Simulation summary

Crystal & Symmetry & Case & Method & Remark & Conduction-band effective mass [m_0] \\
\hline
BaSrZr2O6 & Imm2 & at 16 GPa & DFT-LDA & - & 0.61 \\
orthorhombic AgAlF$_{5}$K & Pmmm, no. 47 & +3.38% shear deformation between [001] and [100] & PBE+D3 & - & 0.68 \\
monoclinic AlCu$_{2}$GaO$_{4}$ & P2/m, no. 10 & - & GGA-PBEsol & - & 0.57 \\
cubic BaO$_{6}$SbTa & F$\bar{4}$3m, no. 216 & using the SrTaSbO$_{6}$ cell parameters & LAK & - & 0.37 \\
monoclinic LuO$_{14}$Sc$_{5}$Ta$_{2}$ & C2, no. 5 & +3.6% isotropic strain within the (001) plane & GGA-PBEsol & - & 1.47 \\
orthorhombic O$_{5}$Ta$_{2}$ & Pmmn, no. 59 & - & GGA-PBEsol & - & 0.44 \\
rhombohedral HfNi$_{2}$Sn$_{2}$Zr & R3m, no. 160 & uniaxial strain ε = +1% along [0001] & DFT-LDA & - & 0.51 \\
cubic Ba$_{2}$NbO$_{6}$Y & Fm$\bar{3}$m, no. 225 & - & GGA-PBE & doubtful & 0.70 \\
orthorhombic AgBiLi$_{2}$ & Cmcm, no. 63 & - & r2SCAN meta-GGA & - & 0.20 \\
Al2PAs & Pmn21 & on the lattice of Ga2PAs & revPBE+D3(BJ) & doubtful & 0.32 \\
trigonal B$_{3}$NP$_{2}$ & P3m1, no. 156 & uniaxial strain ε = +1.5% along [11$\bar{2}$0] & GGA-PBE & - & 0.29 \\
monoclinic CdMg$_{2}$O$_{8}$Zn$_{5}$ & Cm, no. 8 & - & r2SCAN meta-GGA & - & 0.24 \\
orthorhombic O$_{10}$SbTa$_{3}$ & Pmm2, no. 25 & uniaxial strain ε = +1.2% along [001] & optB88-vdW & - & 0.62 \\
GeSiO4 & C2 & - & DFT-LDA & - & 0.55 \\
Mg3GeZn2O6 & P1 & - & GGA-PBEsol & - & 0.43 \\
trigonal GaInO$_{6}$Sc$_{2}$ & P$\bar{3}$m1, no. 164 & +1.6% biaxial strain in (0001), no Poisson relaxation & rev-vdW-DF2 & - & 0.29 \\
orthorhombic Hf$_{3}$S$_{8}$Zr & Amm2, no. 38 & - & GGA-PBEsol & - & 0.47 \\
monoclinic Cd$_{4}$SSe$_{3}$ & Cm, no. 8 & uniaxial strain ε = +1% along [010] & RPBE & - & 0.09 \\
tetragonal Ge$_{2}$HfO$_{8}$Zr & I$\bar{4}$m2, no. 119 & - & PBE+U & - & 0.50 \\
orthorhombic Ag$_{2}$GePbTe$_{4}$ & Ama2, no. 40 & -1.6% isotropic strain within the (001) plane & AM05 & - & 0.36 \\
trigonal CaMoO$_{6}$Zr & P312, no. 149 & - & LAK & - & 2.16 \\
tetragonal O$_{8}$TiZr$_{3}$ & P4/mmm, no. 123 & - & GGA-PBE & doubtful & 2.00 \\
orthorhombic CO$_{8}$Si$_{3}$ & Cmmm, no. 65 & - & GGA-PBE & - & 0.55 \\
monoclinic InLuO$_{8}$Ta$_{2}$ & P2, no. 3 & +1.5% isotropic strain within the (001) plane & rSCAN & - & 1.93 \\
trigonal O$_{9}$Ta$_{2}$Zn$_{4}$ & P$\bar{3}$c1, no. 165 & -0.5% isotropic strain within the (0001) plane & DFT-LDA & - & 0.53 \\
rhombohedral B$_{2}$BaO$_{7}$Sc$_{2}$ & R32, no. 155 & - & DFT-LDA & - & 0.58 \\
cubic Al$_{4}$As$_{3}$P & P$\bar{4}$3m, no. 215 & - & DFT-LDA & - & 0.30 \\
FH$_{4}$N phase I & - & +1% isotropic strain within the (0001) plane & DFT-LDA & - & 0.62 \\
cubic PtSbSc & F$\bar{4}$3m, no. 216 & using the ScNiSb cell parameters & DFT-LDA & - & 1.14 \\
cubic HfO$_{6}$Pb$_{2}$Ti & Fm$\bar{3}$m, no. 225 & - & GGA-PBE & doubtful & 0.83 \\
orthorhombic K$_{2}$O$_{6}$TaV & Amm2, no. 38 & -2.25% isotropic strain within the (001) plane & PBE+U & - & 0.75 \\
BaCaOSe & P4/mmm & at 4.5 GPa & DFT-LDA & - & 0.36 \\